Computed values

Formula & Space group & Case & Method & ²⁷Al nuclear quadrupole coupling constant (NQCC) [MHz] & net unpaired spin inside the atomic Voronoi polyhedron [electrons] \\
\hline
α-Al2O3 & R-3c & Tc on Al's site, charge 0, spin 1, about C1 symmetry, nucleus: Al with 6 O at 1.85 to 1.96 Å, 2.84 Å from the atom with the most spin & DD-PBE0 on HSE06 geometries & -1.87 & 0.002 \\
wurtzite AlN & P6$_{3}$mc & complex formed by a vacancy on the N sublattice and a S-on-N substitution, charge +1, spin 1/2, about C1 symmetry, nucleus: Al with 3 N at 1.87 to 1.89 Å, 3.12 Å from the atom with the most spin & PBEsol on HSE06 geometries & 10.7 & 0.147 \\